Simulation summary

Ru(0001)-(2×2) with 0.25 ML of O in hcp sites, surface Ru atom (bonded to 9 Ru, and to F of the adsorbate; 1.2 Å below the adsorbate-free surface's top heavy atom; one of 3 alike) beside reacted ClF3 (split into Cl (on Ru) and 3 × F (on Ru)), θ = 0.99 nm⁻² | RPBE ΔSCF on r2SCAN+rVV10 geometries (remark: its lab check passed, but had no case like this; other products may be lower) | Fermi-referenced Ru 3d5/2 XPS binding energy calibrated to a single measured peak 280.05 eV | E_B(Ru 3d5/2) − E_B(substrate Ru 3d5/2) 0.05 eV